Formula, Space group, Functional, Result
IrI2Cl, C2/m, r2SCAN+rVV10, Bader partial charge averaged over Ir sites 0.43 e; Bader partial charge averaged over I sites 0.00 e; Bader partial charge averaged over Cl sites -0.43 e
Mg2IrAl3, R-3m, DFT-r2SCAN, volume 17 Å3/atom
Y4NSeS2, P2/m, DFT-r2SCAN, interband imaginary permittivity ε″ at 0.5 eV 33; interband imaginary permittivity ε″ at 0.75 eV 29; interband imaginary permittivity ε″ at 1 eV 20; interband imaginary permittivity ε″ at 1.25 eV 16; interband imaginary permittivity ε″ at 1.5 eV 13; interband imaginary permittivity ε″ at 2 eV 6.9
Tb6IrI10, P-1, r2SCAN+rVV10, C44 12.9 GPa; C55 13.3 GPa; C66 13.6 GPa; C14 0.1 GPa; C15 0.2 GPa; C16 -0.6 GPa
La2NiGa, P2_1/m, DFT-r2SCAN, K0 57 GPa
PtVSe4, Cm, r2SCAN+rVV10, C44 42.6 GPa; C55 11.1 GPa; C66 11.7 GPa; C15 1.7 GPa; C25 -3.7 GPa; C35 -16.7 GPa
K4ReN3, C2/c, DFT-r2SCAN, Bader partial charge averaged over K sites 0.79 e; Bader partial charge averaged over Re sites 1.30 e; Bader partial charge averaged over N sites -1.48 e
SrBi2PtO6, R3, r2SCAN shifted to the HSE06 gap, n(E ⊥ c) at 589 nm 2.60; index of refraction along c at a wavelength of 589 nm 2.54
BaTeSe, Cc, r2SCAN+rVV10 shifted to the HSE06 gap, calculated onset energy in excess of the band gap Eg 0.05 eV; direct absorption onset at α = 10 μm⁻¹ 1.60 eV; photovoltaic efficiency limit of a 0.5 μm film from direct optical transitions 31.3 %
PmCu3S3, R-3, DFT-r2SCAN, formation energy from the elements -1.0 eV atom⁻¹
Hf2Mo3Cr, R-3m, DFT-r2SCAN, absolute value of eQV_zz/h at the molybdenum nucleus 2.01 MHz; highest nuclear quadrupole resonance frequency of molybdenum 0.543 MHz; Vzz at the Cr nucleus -1.56 ×10²¹ V/m²; EFG asymmetry parameter η at the Cr site 0.00; absolute value of eQV_zz/h at the chromium nucleus 5.65 MHz; highest nuclear quadrupole resonance frequency of chromium 2.82 MHz
ScPd2Si2, I4/mmm, DFT-r2SCAN, Vzz at the Sc nucleus 0.60 ×10²¹ V/m²; EFG asymmetry parameter η at the Sc site 0.00; absolute value of eQV_zz/h at the scandium nucleus 3.20 MHz; highest nuclear quadrupole resonance frequency of scandium 0.686 MHz; Vzz at the Pd nucleus 1.62 ×10²¹ V/m²; EFG asymmetry parameter η at the Pd site 0.00
Ba2Pt3AuSi4, P-4m2, DFT-r2SCAN, calculated band gap 0.0 eV
Ta5Cu4Si4, I4/m, DFT-r2SCAN, worst-axis ρ0λ 31.7 ×10⁻¹⁶ Ω m²
C16H13CuIN2P, P-1, r2SCAN+rVV10, hole mass 18° off the ab-plane normal 28 m₀
Ni(OH)2, P-3m1, r2SCAN+U+rVV10, electron DOS mass mde 0.41 m₀; effective density of states in the conduction band at 300 K 6.6e+18 per cm³; ΔE to next CB (same spin) 0.82 eV; hole effective mass 2.8 m₀; mdh* 6.5 m₀; NV (300 K) 4.1e+20 per cm³